crystal optics for second-harmonic generation (r²SCAN+rVV10's bands, shifted to HSE06's gap) gives chalcopyrite lithium indium ditelluride [I4̄2d, no. 122] (wavelength: 1550) an optical anisotropy Δn (1550 nm) of 0.076 and a shortest phase-matching SHG output wavelength of 910 nm.
crystal optics for second-harmonic generation (r²SCAN's bands, shifted to HSE06's gap) gives AgAl₄Li₃Te₈ [P4̄, no. 81] (wavelength: 1550) an optical anisotropy Δn (1550 nm) of 0.024 and a shortest phase-matching SHG output wavelength of 1361 nm.